orthorhombic Cs2S3 (Cmc2_1) by r2SCAN+rVV10 → formation energy per atom -1.02 eV atom⁻¹
orthorhombic Ca5Cu (Pmma) by r²SCAN → formation energy per atom 0.01 eV atom⁻¹
triclinic Mn2(CO3)3 (P-1) by r2SCAN+U → formation energy per atom -1.62 eV atom⁻¹
tetragonal BaCa4Mg5 (P4/mmm) by r²SCAN → formation energy per atom -0.07 eV atom⁻¹
monoclinic K3Nd2TmSe6 (C2/m) by r2SCAN+rVV10 → formation energy per atom -2.03 eV atom⁻¹
monoclinic NiPd2F8 (C2/m) by r2SCAN+U → formation energy per atom -1.64 eV atom⁻¹
Zr5Ga2Si (I4/mcm) by r²SCAN → formation energy per atom -0.62 eV atom⁻¹
tetragonal Ca4ScIn5 (P4/mmm) by r²SCAN → formation energy per atom -0.56 eV atom⁻¹